Simulation summary

Within r2SCAN+rVV10, HgAuSBr (Pnma) is found to have a calculated density of 7.39 g cm⁻³, an energy relative to competing phases of 70 meV atom⁻¹ and a cohesive energy of 2.51 eV/atom. Within PBE+U, Tl$_2$NiMnCl$_6$ (P4/mmm) is found to have a calculated density of 4.86 g cm⁻³. Within DFT (PBE), NaCoMn$_2$O$_6$ (Cm) is found to have a calculated density of 4.36 g cm⁻³, a cohesive energy of 4.78 eV/atom and a DOS at the Fermi level of 0.54 per eV per atom. Within vdW-DF3-opt2, Hg$_2$HfI$_5$Cl (P1) is found to have a calculated density of 6.01 g cm⁻³. Within DFT (PBE), Lu$_2$Au$_2$Sn (P4$_2$/mnm) is found to have a calculated density of 12.66 g cm⁻³, an energy relative to competing phases of 14 meV atom⁻¹, a cohesive energy of 4.33 eV/atom and a DOS at the Fermi level of 0.30 per eV per atom. Within r2SCAN+rVV10, K$_2$BaP$_6$ (P6/mmm) is found to have a calculated density of 2.55 g cm⁻³, an energy relative to competing phases of 23 meV atom⁻¹ and a cohesive energy of 3.48 eV/atom. CuMnF4 (P1) was studied in r2SCAN+U, where its calculated density equals 4.31 g cm⁻³ and its energy relative to competing phases equals 35 meV atom⁻¹. NdPb5Sb4 (R-3m, No. 166) was studied in r2SCAN+rVV10, where its calculated density equals 8.48 g cm⁻³, its energy relative to competing phases equals 104 meV atom⁻¹ and its DOS at the Fermi level equals 0.38 per eV per atom. Within r2SCAN+rVV10, wurtzite mercury telluride is found to have a calculated density of 7.84 g cm⁻³, an energy relative to competing phases of 8 meV atom⁻¹, a cohesive energy of 1.78 eV/atom and a DOS at the Fermi level of 0.00 per eV per atom. In experiments on HgTe (F-43m), the density is 8.1 g/cm³ and the cohesive energy is 295 kJ/mol (heats of formation). Within r2SCAN+U, KMn3O6 (Cmcm) is found to have a calculated density of 3.52 g cm⁻³ and an energy relative to competing phases of 1 meV atom⁻¹. Within r2SCAN+rVV10, NdSb$_7$Te$_2$ (R$\bar{3}$m) is found to have a calculated density of 6.64 g cm⁻³, an energy relative to competing phases of 134 meV atom⁻¹ and a DOS at the Fermi level of 0.43 per eV per atom. Within DFT (PBE), LuB$_3$O$_6$ (P6$_3$/mmc) is found to have a calculated density of 3.26 g cm⁻³ and a cohesive energy of 6.85 eV/atom. Within DFT (r2SCAN), GeO2 (P63mc) is found to have a calculated density of 2.66 g cm⁻³, an energy relative to competing phases of 100 meV atom⁻¹ and a cohesive energy of 4.90 eV/atom. Measurements on GeO2 (tetragonal, P42/mnm) find a density of 6.239 g/cm³ (298 K) and a cohesive energy of 4.9919 eV per atom (0 K). CuMnWO$_6$ (P$\bar{4}$2$_1$m) was studied in DFT (r2SCAN), where its calculated density equals 7.16 g cm⁻³, its energy relative to competing phases equals 54 meV atom⁻¹ and its cohesive energy equals 5.38 eV/atom. Within DFT (PBE), PtIn (P2$_1$3) is found to have a calculated density of 13.91 g cm⁻³, an energy relative to competing phases of 79 meV atom⁻¹, a cohesive energy of 4.34 eV/atom and a DOS at the Fermi level of 0.30 per eV per atom. NdIr$_6$B$_2$C (I4/mmm) was studied in r2SCAN+rVV10, where its calculated density equals 16.44 g cm⁻³, its energy relative to competing phases equals 115 meV atom⁻¹ and its DOS at the Fermi level equals 0.50 per eV per atom. Within DFT (r2SCAN), tin disulfide (SnS$_2$) (I$\bar{4}$2d) is found to have a calculated density of 3.50 g cm⁻³ and a cohesive energy of 3.47 eV/atom. As measured, SnS2 (P-3m1) has a cohesive energy of 3.49 eV per atom (heats of formation). As measured, SnS2 (berndtite (beta), P-3m1) has a density of 4.46 g/cm³. SrReOF$_4$ (C2/c) was studied in DFT (r2SCAN), where its calculated density equals 5.37 g cm⁻³, its energy relative to competing phases equals 100 meV atom⁻¹ and its cohesive energy equals 5.15 eV/atom. NdMg2 (Fd-3m) was studied in DFT (PBE), where its calculated density equals 3.92 g cm⁻³, its energy relative to competing phases equals 15 meV atom⁻¹ and its DOS at the Fermi level equals 1.07 per eV per atom. hafnium oxysulfide (HfOS) (P2$_1$3) was studied in r2SCAN+rVV10, where its calculated density equals 8.29 g cm⁻³, its energy relative to competing phases equals -19 meV atom⁻¹ and its cohesive energy equals 7.06 eV/atom. Rb$_2$Li$_3$Mn$_3$O$_8$ (F222) was studied in r2SCAN+U, where its calculated density equals 2.64 g cm⁻³. Co2HfSi (Fm-3m) was studied in r2SCAN+rVV10, where its calculated density equals 10.47 g cm⁻³, its energy relative to competing phases equals 68 meV atom⁻¹, its cohesive energy equals 5.96 eV/atom and its DOS at the Fermi level equals 0.17 per eV per atom. Within DFT (r2SCAN), NaScSn (Pnma) is found to have a calculated density of 3.74 g cm⁻³, an energy relative to competing phases of 117 meV atom⁻¹ and a cohesive energy of 3.19 eV/atom. Within DFT (r2SCAN), Li$_2$SrCa$_2$O$_4$ (R$\bar{3}$m) is found to have a calculated density of 3.57 g cm⁻³, an energy relative to competing phases of 39 meV atom⁻¹ and a cohesive energy of 4.99 eV/atom. Within DFT (r2SCAN), RbCrSe$_2$ (R$\bar{3}$m) is found to have a calculated density of 4.94 g cm⁻³, an energy relative to competing phases of -28 meV atom⁻¹ and a cohesive energy of 3.41 eV/atom. TaVSi (P4/nmm) was studied in DFT (r2SCAN), where its calculated density equals 9.92 g cm⁻³, its energy relative to competing phases equals -24 meV atom⁻¹, its cohesive energy equals 6.40 eV/atom and its DOS at the Fermi level equals 0.50 per eV per atom. Within r2SCAN+rVV10, SrN (C2/m) is found to have a calculated density of 4.02 g cm⁻³, an energy relative to competing phases of -29 meV atom⁻¹ and a cohesive energy of 4.11 eV/atom. Ag$_2$BaHg$_2$O$_4$ (P4/nbm) was studied in DFT (PBE), where its calculated density equals 7.88 g cm⁻³, its energy relative to competing phases equals 7 meV atom⁻¹ and its cohesive energy equals 3.03 eV/atom. KGd$_2$Cl$_4$F$_3$ (Cmmm) was studied in DFT (r2SCAN), where its calculated density equals 3.81 g cm⁻³, its energy relative to competing phases equals 55 meV atom⁻¹ and its cohesive energy equals 4.90 eV/atom. cubic sodium niobate was studied in DFT (r2SCAN), where its calculated density equals 4.42 g cm⁻³, its energy relative to competing phases equals 33 meV atom⁻¹ and its cohesive energy equals 5.91 eV/atom. As measured, NaNbO3 (orthorhombic, Pbcm) has a density of 4.55 g/cm³. CsTl2NbSe4 (I-42m) was studied in r2SCAN+rVV10, where its calculated density equals 5.94 g cm⁻³, its energy relative to competing phases equals 12 meV atom⁻¹ and its cohesive energy equals 3.79 eV/atom. Within DFT (r2SCAN), Ti$_3$CuP$_2$ (Pmc2$_1$) is found to have a calculated density of 5.33 g cm⁻³, an energy relative to competing phases of 80 meV atom⁻¹, a cohesive energy of 5.10 eV/atom and a DOS at the Fermi level of 0.51 per eV per atom.